Computed values

Calculations on Lu3Y2Ge3 in Cmcm with r2SCAN yield a V/N of 23.7 Å^3/atom.
Calculations on TaBiOF₆ in P2₁ with r2SCAN yield a V/N of 16.0 Å^3/atom.